## rutile TiO2, aluminum–fluorine defect pair (AlTi–FO), charge +1, spin 1/2, about C1 symmetry, nucleus: Ti with 6 O at 1.86 to 2.16 Å, 2.16 Å from the atom with the most spin
r²SCAN on HSE06 geometries results
quadrupole coupling constant eQV_zz/h for titanium-47: -18.6 MHz
spin density integrated over the atom's Voronoi cell: -0.022 electrons